DFT results

Zr at the Hf position in m-HfO2 (1 out of 8) was studied in LDA (remark: doubtful: it includes the strain energy of another functional's geometry), where its substitutional energy equals 0.3 eV. Within PBE, ellisite (Tl3AsS3) [R3m] (remark: doubtful: it includes the strain energy of another functional's geometry) is found to have a heat of formation of -0.3 eV per atom. Within PBE+D3(BJ), a neutral missing S atom (site 1 of 3) in Sn2S3Te [P3m1, #156] (24-site supercell, all Δμ = 0 relative to the elemental phases) is found to have a formation energy E_f of 1.8 eV. Within PBE, I substituting for Te (next to 3 Mo) in WMoSe3Te [P3m1] (1 in 6) is found to have a calculated largest Eg near the Fermi energy of 0.255 eV and a calculated ε(lowest unoccupied) − ε(highest occupied) of 0.000 eV. Within PBEsol, K2PdBr3Cl [Amm2, #38] (remark: doubtful) is found to have a low-frequency dielectric constant of 6. The (11-20) surface of HfZrSe4 [R-3m] (5.0 Å film) was studied in PBE, where its mean nearest-neighbor separation equals 2.634 angstrom, its slab thickness d between the centres of the outermost atoms equals 3.000 angstrom and its minimum distance between any two atoms equals 2.630 angstrom. A sheet of VTeSe [P3m1] (2 layers) was studied in PBE+D3(BJ), where its cleavage energy equals 0.6 J m⁻². Within r2SCAN, Ga4Sb3P [P-43m] is found to have a DOS near EF (about ±0.4 eV) of 0.024 states/eV per atom. Within PBE, GaInAsSb [P3m1, #156] is found to have a mean atomic volume of 30 A^3/atom. NaMo3S3 [P63/m, #176] was studied in SevenNet-0+D3(BJ) (machine-learned potential), where its compression modulus equals 47 GPa. Within vdW-DF-cx, Hf5CN4 [I4/m, #87] (remark: doubtful: it includes the strain energy of another functional's geometry) is found to have a heat of formation of -2.0 eV per atom. A neutral O interstitial in BaSrNb2O6 [Fm-3m, #225] (30-site supercell) was studied in PBE, where its DOS near EF (about ±0.4 eV) equals 0.220 states/eV per atom.